DFT results

CHOH adsorbate on Rh(111) precovered with ethylcyclopentadienyl at an areal density of 1.9 nm⁻², 1.57 nm² cell by rev-vdW-DF2 => q_Bader(ads) -0.18 e, adsorption-induced work function shift Δφ 0.14 eV, maximum harmonic vibrational wavenumber of the adsorbate 3259 cm^-1